Within r2SCAN+rVV10, the reaction GeH3SiH3(g) + H* → GeH3* + SiH4(g) (exchange with a surface group; the two bonds swap partners) at a surface Sn atom next to Ge on H-covered Ge(001)-2×1 (2.56 nm² cell) is found to have a Ge-Sn distance at the transition state (a bond that the reaction forms) of 3.22 Å, a Si-H distance at the transition state (a bond that the reaction forms) of 1.63 Å, a Ge-Si distance at the transition state (a bond that the reaction breaks) of 2.72 Å, a Sn-H distance at the transition state (a bond that the reaction breaks) of 2.05 Å and a lower bound on the transition state's imaginary frequency of 290 cm-1.